Computed values

Sc8ZnPt15 (C2) / hybrid DFT (HSE06) / density of states within about 0.4 eV of the Fermi level: 0.201 states/eV per atom
Zr6IrSn2 (P-62m), Sb_Sn center, 1 in 6 / DFT (PBEsol) / density of states within about 0.4 eV of the Fermi level: 0.968 states/eV per atom